Calculated properties

FrSrAs (P4/nmm, No. 129); r2SCAN+rVV10; mean Bader atomic volume of francium 48.6 Å³; mean Bader atomic volume of strontium 22.1 Å³; mean Bader atomic volume of arsenic 53.0 Å³
In2Bi (Fmmm, No. 69); r2SCAN+rVV10; mean Bader atomic volume of indium 26.0 Å³; mean Bader atomic volume of bismuth 31.8 Å³
Rb2SrPaS4 (P2/m, No. 10); r2SCAN+rVV10; mean Bader atomic volume of rubidium 28.4 Å³; mean Bader atomic volume of strontium 18.8 Å³; mean Bader atomic volume of protactinium 20.9 Å³; mean Bader atomic volume of sulfur 34.9 Å³
K2CuGeBr5 (Cmc21); r2SCAN+rVV10; mean Bader atomic volume of potassium 20.8 Å³; mean Bader atomic volume of copper 16.7 Å³; mean Bader atomic volume of germanium 18.1 Å³; mean Bader atomic volume of bromine 36.1 Å³
jeppeite (potassium hexatitanate); r2SCAN meta-GGA; mean Bader atomic volume of potassium 18.6 Å³; mean Bader atomic volume of titanium 7.0 Å³; mean Bader atomic volume of oxygen 14.1 Å³
Ca2CdSnCl8 (P2/m, No. 10); r2SCAN+rVV10; mean Bader atomic volume of calcium 13.2 Å³; mean Bader atomic volume of cadmium 16.0 Å³; mean Bader atomic volume of tin 22.3 Å³; mean Bader atomic volume of chlorine 32.5 Å³
C19H12O2S2 (C2/c, No. 15); r2SCAN+rVV10; mean Bader atomic volume of carbon 10.2 Å³; mean Bader atomic volume of hydrogen 6.1 Å³; mean Bader atomic volume of oxygen 17.2 Å³; mean Bader atomic volume of sulfur 23.4 Å³
ordered Ba0.75Ca0.25Zn (P4/mmm, No. 123); r2SCAN meta-GGA; mean Bader atomic volume of barium 31.1 Å³; mean Bader atomic volume of calcium 16.1 Å³; mean Bader atomic volume of zinc 35.3 Å³
Tl5GaI6 (C2/m, No. 12); r2SCAN+rVV10; mean Bader atomic volume of thallium 33.5 Å³; mean Bader atomic volume of gallium 25.6 Å³; mean Bader atomic volume of iodine 49.2 Å³
Nd(SeO3)Cl (Pnma, No. 62); r2SCAN meta-GGA; mean Bader atomic volume of neodymium 16.7 Å³; mean Bader atomic volume of selenium 14.6 Å³; mean Bader atomic volume of chlorine 27.9 Å³; mean Bader atomic volume of oxygen 14.1 Å³
Ac2NBr3 (Ibam, No. 72); r2SCAN+rVV10; mean Bader atomic volume of actinium 25.2 Å³; mean Bader atomic volume of nitrogen 17.0 Å³; mean Bader atomic volume of bromine 36.7 Å³
Mn2CoNi2PtAl2 (P-4m2); r2SCAN meta-GGA; mean Bader atomic volume of manganese 10.6 Å³; mean Bader atomic volume of cobalt 15.9 Å³; mean Bader atomic volume of nickel 14.6 Å³; mean Bader atomic volume of platinum 23.0 Å³; mean Bader atomic volume of aluminum 6.0 Å³